Simulation summary

Formula	System	Theory	Remark	Result
a-SiO$_2$ (4.1 OH/nm²)	reaction O-H* + Ru(EtCp)2 → O-Ru(EtCp)* + EtCpH (Ru(EtCp)2 = bis(ethylcyclopentadienyl)ruthenium) at a full inhibitor layer of trimethoxy(propyl)silane (bound by Si(nPr)(OMe)3 + H* → SiC5H13O2* + CH4O; 2.8 per nm²), less one molecule per cell,, supercell area of 1.45 nm²	r2SCAN+rVV10	not checked against measurements; one patch of a glass that a learned potential made; the slab has a lower form	E$_{TS}$ relative to the separated reactants 1.54 eV; E$_a$ from the adsorbed state 2.38 eV; reaction energy from the separated reactants to the adsorbed products 0.69 eV; ΔE, separated reactants → separated products 2.11 eV
bare Ru(0001)	reaction Ru(dmbd)(CO)3 → Ru(dmbd)(CO)2* + CO* (Ru(dmbd)(CO)3 = tricarbonyl(2,3-dimethylbutadiene)ruthenium) at a full inhibitor layer of trimethoxy(propyl)silane (bound by Si(nPr)(OMe)3 → SiC6H15O3* + ½ H2; 1.9 per nm²), less one molecule per cell,, 1.57 nm² cell	optB88-vdW//r2SCAN+rVV10	not checked against measurements; from a constrained structure, not a true saddle	E$_{TS}$ relative to the separated reactants -3.36 eV
amorphous HfO2 with 6.7 OH per nm²	reaction O-H* + HfCl4 → O-HfCl3* + HCl at a full inhibitor layer of butylamine (bound by BuNH2 + OH* → C4H10N* + H2O; 4.2 per nm²), less one molecule per cell,, 1.19 nm² cell	r2SCAN+rVV10	not checked against measurements; an unconfirmed saddle; one patch of a glass that a learned potential made	E$_{TS}$ relative to the separated reactants -0.94 eV; E$_a$ from the adsorbed state 1.09 eV; E$_{TS}$(inhibited) − E$_{TS}$(uninhibited), each at its best site 0.70 eV
amorphous Al2O3 with 7.2 OH per nm²	reaction O-[C3H9Si]* + Mo(NtBu)2(NMe2)2 → O-Mo(NtBu)2(NMe2)* + [C3H9Si]NMe2 (Mo(NtBu)2(NMe2)2 = bis(tert-butylimido)bis(dimethylamido)molybdenum) at a full inhibitor layer of (dimethylamino)trimethylsilane (bound by SiMe3(NMe2) + H* → SiC3H9* + C2H7N; 2.7 per nm²), 1.11 nm² cell	r2SCAN+rVV10	not checked against measurements; one patch of a glass that a learned potential made; the slab has a lower form	E$_{TS}$ relative to the separated reactants 1.33 eV; reaction energy from the separated reactants to the adsorbed products 0.47 eV; ΔE, separated reactants → separated products 0.78 eV
bare Mo(110)	reaction MoO2Cl2 → MoO2Cl2* (between the inhibitors) at a full inhibitor layer of hexafluoroacetylacetone (enol) (bound by Hhfac → C5HO2F6* + ½ H2; 2.6 per nm²), 1.54 nm² cell	r2SCAN+rVV10	not checked against measurements; the inhibitors move aside, over an unknown barrier; the top may be a constrained point on the way into the layer	E$_{TS}$ relative to the separated reactants 0.52 eV; E$_a$ from the adsorbed state 0.95 eV
W (110), bare	reaction Mo(cht)(CO)3 → C10H7MoO3* + H* (by C-H scission; Mo(cht)(CO)3 = tricarbonyl(cycloheptatriene)molybdenum) at a full inhibitor layer of 3-hexyne (bound by hexyne → C6H9* + ½ H2; 3.4 per nm²), less one molecule per cell,, supercell area of 1.48 nm²	r2SCAN+rVV10	not checked against measurements; other bonds change too; the top may be a constrained point on the way into the layer	E$_{TS}$ relative to the separated reactants 0.43 eV; E$_{TS}$(inhibited) − E$_{TS}$(uninhibited), each at its best site 6.54 eV
amorphous MoO3 with 4.1 OH per nm² (a model of molybdenum's native oxide)	reaction Ru(tmm)(CO)3 → Ru(tmm)(CO)2* + CO (Ru(tmm)(CO)3 = tricarbonyl(trimethylenemethane)ruthenium) at a full inhibitor layer of (dimethylamino)trimethylsilane (bound by SiMe3(NMe2) + H* → SiC3H9* + C2H7N; 2.7 per nm²), 1.46 nm² cell	r2SCAN+rVV10	not checked against measurements; one patch of a glass that a learned potential made	E$_{TS}$ relative to the separated reactants 1.53 eV; E$_a$ from the adsorbed state 2.04 eV; E$_{TS}$(inhibited) − E$_{TS}$(uninhibited), each at its best site 0.38 eV; reaction energy from the separated reactants to the adsorbed products 1.29 eV; ΔE, separated reactants → separated products 1.47 eV
clean TiN (100) facet	reaction Mo(NMe2)4 → C8H23MoN4* + H* (by C-H scission, on the surface's metal atoms; Mo(NMe2)4 = tetrakis(dimethylamido)molybdenum) at a full inhibitor layer of bis(dimethylamino)dimethylsilane (bound by SiMe2(NMe2)2 → SiC4H12N* + C2H6N*; 1.1 per nm²), less one molecule per cell,, supercell area of 1.78 nm²	rev-vdW-DF2//r2SCAN+rVV10	not checked against measurements	E$_{TS}$ relative to the separated reactants -0.36 eV; E$_a$ from the adsorbed state 2.20 eV; E$_{TS}$(inhibited) − E$_{TS}$(uninhibited), each at its best site 2.08 eV; reaction energy from the separated reactants to the adsorbed products -2.18 eV
Si$_3$N$_4$ with an amorphous structure	reaction Si-N + NH3 → Si-NH2 + H-N of one molecule with one Si-N bond, lowest among the bonds of this kind examined	PBE0-D3(BJ) on r2SCAN+rVV10 geometries	barely checked against measurements; a learned potential made the glass; probably about 0.2 eV too low, to judge by coupled cluster on molecules; the attacked bond doesn't fully break	relative TS energy ΔE$_{TS}$ (w.r.t. the gas-phase reactant and guest-free glass) 0.41 eV
methylated silica glass (SiCOH) with equal numbers of methyl groups and Si atoms (simulation cell Si$_{22}$C$_{22}$O$_{33}$H$_{66}$)	reaction Si-O + HF → Si-F + H-O of one molecule with one Si-O bond, attack on Si bonded to 3 O and 1 C, cleaving one 1.63 Å bond to O that bridges 2 Si at 132°, site chosen for low TS energy	PBE0-D3(BJ) on r2SCAN+rVV10 geometries	barely checked against measurements; the glass is a bond-switching model; probably about 0.2 eV too low, to judge by coupled cluster on molecules; the highest of 2 saddles; a higher saddle may lie on the way	relative TS energy ΔE$_{TS}$ (w.r.t. the gas-phase reactant and guest-free glass) 0.70 eV; reaction barrier measured from the molecule's most stable state beside the bond 1.18 eV
hydrogenated a-Si containing 10 atomic percent hydrogen (represented by H$_{12}$Si$_{108}$)	reaction Si-Si + NH3 → Si-NH2 + H-Si of one molecule with one Si-Si bond, Si bonded to 4 Si is attacked and Si bonded to 4 Si leaves, its back bonds at 82°, 111° and 132° to the one 2.49 Å bond chosen for a low TS	r2SCAN+rVV10	barely checked against measurements; a learned potential made the glass; some cells of the glass have a lower form; probably about 0.2 eV too low, to judge by coupled cluster on molecules; the highest of 2 saddles	relative TS energy ΔE$_{TS}$ (w.r.t. the gas-phase reactant and guest-free glass) 0.55 eV
amorphous SiOCN with 11% H (modelled as Si40O40N18C10H14)	reaction Si-O + H2 → Si-H + H-O of one molecule with one Si-O bond, at one 1.62 Å bond picked as typical, with the attacked Si bonded to 3 O and 1 N, and the leaving O to 2 Si at an angle of 120° to the bond	rev-vdW-DF2 on r2SCAN+rVV10 geometries	barely checked against measurements; the glass is a bond-switching model; probably about 0.2 eV too low, to judge by coupled cluster on molecules; the attacked bond doesn't fully break	relative TS energy ΔE$_{TS}$ (w.r.t. the gas-phase reactant and guest-free glass) 2.72 eV; reaction barrier measured from the molecule's most stable state beside the bond 2.83 eV
fluorine-doped silicate glass (SiOF) with 7 at% F (Si$_{36}$F$_8$O$_{68}$ supercell)	reaction Si-F + H2 → Si-H + HF of one molecule with one Si-F bond, local geometry of one 1.59 Å bond selected for an energetically low transition state: target Si 1.59 Å from its F and 1.60, 1.60 and 1.62 Å from its three O, outgoing F linked to 1 Si	r2SCAN on r2SCAN+rVV10 geometries	barely checked against measurements; the glass is a bond-switching model; probably about 0.2 eV too low, to judge by coupled cluster on molecules	relative TS energy ΔE$_{TS}$ (w.r.t. the gas-phase reactant and guest-free glass) 2.56 eV; reaction barrier measured from the molecule's most stable state beside the bond 2.60 eV
Si-rich hydrogenated amorphous silicon nitride (a-SiN:H, 13 at.% H, Si$_{52}$N$_{56}$H$_{16}$ supercell)	reaction Si-N + HF → Si-F + H-N of one molecule with one Si-N bond, one typical bond, r = 1.75 Å, θ(Si–N–Si) = 118°/127° to it, nearest neighbors of attacked Si: 4 N, of leaving N: 3 Si	r2SCAN on r2SCAN+rVV10 geometries	barely checked against measurements; the glass is a bond-switching model; probably about 0.2 eV too low, to judge by coupled cluster on molecules; the attacked bond doesn't fully break; a higher saddle may lie on the way	relative TS energy ΔE$_{TS}$ (w.r.t. the gas-phase reactant and guest-free glass) 1.18 eV; reaction barrier measured from the molecule's most stable state beside the bond 1.64 eV